Computed values

| crystal | symmetry | case | method | result |
|---|---|---|---|---|
| Bi2MoO6 | Pca21 | gap: HSE06, wavelength: 589, thickness: 500 | r2SCAN with independent particles and HSE06's gap | spread of the absorption onset energy E_onset between polarisations 0.27 eV; abs. coeff. (589 nm) 0.00 per μm; theoretical maximum solar cell efficiency for a film 500 nm thick 1.0 %; independent-particle electronic dielectric constant 5.64; Abbe's number 19.0 |
| Cd2ZnTe2Se | Cmc21 | - | perturbation theory (r2SCAN) | high-frequency dielectric constant used as input to AMSET 7.2 |
| B33 HfPt | - | (110) facet | r²SCAN | work function Φ 4.4 eV |
| BaAu9Zn3 | C2/m | - | r2SCAN, with independent particles | extinction coefficient k of the film at 365 nm 2.09; refractive index n of the film at 365 nm 1.48 |
| AgZn2InSe4 | Pmn21 | - | r2SCAN+rVV10 | enthalpy of formation -0.7 eV per atom |
| Na2Al2Te3S | C2 | - | r2SCAN+rVV10 | atomic volume 30 Å3/atom |
| ScTiN2 | R-3m | - | phonons alone in r2SCAN, at 300 K | conduction-electron mean free path at 300 K calculated with r2SCAN plus any correction for spin-orbit interaction 6.9 nm; resistivity due to electron-phonon scattering at 300 K 15.00 micro-ohm cm |
| Sr3CaO4 | Cmmm | - | r²SCAN | atomic volume 16 Å3/atom |
| LaIn3S6 | P21/m | - | HSE | calculated smallest valence-to-conduction band separation at the same k-point 2.05 eV |
| Pd5GaAs | P4/mmm | - | r²SCAN | calculated band-gap energy 0.0 eV |
| Mg2CdO3 | Cmc21 | temperature: 300 | r²SCAN | r2SCAN-BTE phonon thermal conductivity at 300 K, maximised over all directions 20.04 W m-1 K-1; isotopically pure average lattice thermal conductivity at 300 K (r2SCAN, BTE) 17.89 W m-1 K-1; four-phonon contribution to the total scattering rate of heat-carrying phonons at 300 K (BTE, r2SCAN) 7.4 %; cutoff MFP giving half of the total lattice thermal conductivity at 300 K by the BTE with the r2SCAN meta-GGA 195.1 nm; BTE-calculated LTC along the a axis at 300 K using r2SCAN 15.31 W m-1 K-1; κL along b at 300 K (r2SCAN, phonon BTE) 16.27 W m-1 K-1 |
| Ca7SnN6 | Ibam | (112) surface | r²SCAN | surface energy γ 1.1 J/m^2 |